First-principles data

- MgCd4ZnTe6 (P3m1), Sb substituting for Te (site 5 of 6), 16.7% Sb: LDA+U (remark: doubtful) total spin magnetic moment of the cell 0.161 μB, largest single-site spin moment (m$_{max}$) 0.052 μB
- ordered In$_{0.5}$Ga$_{0.375}$Al$_{0.125}$P (Cm, no. 8), neutral V$_{\mathrm{Ga}}$ (site 1 of 2), 32-atom supercell: MGGAC (remark: doubtful: the moment doesn't fit the electron count, so bands are partly filled on this k-mesh) total spin magnetic moment of the cell 1.111 μB, largest single-site spin moment (m$_{max}$) 0.350 μB
- CaY$_2$O$_4$ (Fd-3m, no. 227), Pb$_{\mathrm{Y}}$, substitution level 1/16: DFT-LDA total spin magnetic moment of the cell 0.999 μB, largest single-site spin moment (m$_{max}$) 0.216 μB
- In4Ga2AlP7 (Cm), neutral Al-on-P antisite (site 3 of 7), 42-atom cell: r²SCAN (remark: doubtful: the moment doesn't fit the electron count, so bands are partly filled on this k-mesh) total spin magnetic moment of the cell 1.005 μB, largest single-site spin moment (m$_{max}$) 0.136 μB
- CoPt$_7$ (Fm-3m, no. 225), Cu$_{\mathrm{Co}}$, substitution level 1/4: GGA-PBEsol (remark: doubtful) total spin magnetic moment of the cell 11.69 μB
- beta′-molybdenum(VI) oxide (P2$_1$/c, no. 14), Na$_{\mathrm{Mo}}$ (6-fold site), substitution level 1/8: r²SCAN total spin magnetic moment of the cell 5 μB, largest single-site spin moment (m$_{max}$) 1.372 μB
- CsScCdBr$_6$ (P312, no. 149), Se$_{\mathrm{Br}}$, substitution level 1/18: r2SCAN+rVV10 total spin magnetic moment of the cell 1 μB, largest single-site spin moment (m$_{max}$) 0.632 μB
- Pb$_6$CdTe$_7$ (I4/mmm, no. 139), neutral V$_{\mathrm{Pb}}$ (site 3 of 3), 28-atom supercell: r²SCAN (remark: doubtful: the moment doesn't fit the electron count, so bands are partly filled on this k-mesh) total spin magnetic moment of the cell 1.256 μB, largest single-site spin moment (m$_{max}$) 0.205 μB
- Na2CdSnS4 (I-4), Sr substituting for Na (site 2 of 2), 1 in 8: GGA-PBEsol (remark: doubtful) total spin magnetic moment of the cell 0.430 μB, largest single-site spin moment (m$_{max}$) 0.034 μB
- scheelite-type yttrium orthovanadate (I4$_1$/a, no. 88), Cd$_{\mathrm{Y}}$, substitution level 1/4: r2SCAN+D3(BJ)-ATM total spin magnetic moment of the cell 1 μB, largest single-site spin moment (m$_{max}$) 0.128 μB
- ordered Mg$_{0.125}$Cd$_{0.875}$O (P3m1, no. 156), Cu$_{\mathrm{Cd}}$ (site 1 of 3), x_Cu = 14.3%: r²SCAN total spin magnetic moment of the cell 1.025 μB, largest single-site spin moment (m$_{max}$) 0.686 μB
- Hg$_2$Mo$_2$O$_7$ (P-1, no. 2), Ag$_{\mathrm{Hg}}$ (site 2 of 2), substitution level 1/8: DFT-LDA total spin magnetic moment of the cell 0.943 μB, largest single-site spin moment (m$_{max}$) 0.311 μB